Computed values

OH-terminated amorphous SiO2 (4.1 OH nm⁻²), band of the antisymmetric Si-O stretch of OH bonded to Si (mixed with the bend of OH bonded to Si; one mode per cell) at the reacting site before the step O-H* + (O)2Hf(C5H5)(NMe2)* → (O)3Hf(C5H5)* + HNMe2 (earlier: HfCp(NMe2)3 binds at O-H and loses NMe2 as HNMe2, then the grafted group loses NMe2 as HNMe2 to another O-H), 1.5 nm² surface cell by r²SCAN+rVV10 (remark: one small patch, and a learned potential made the glass) -> mean length of the stretching bonds 1.606 Å, Cartesian force constant between the bond's two atoms (along the bond) 29.8 eV/Å², share of the named motion in the band 35 %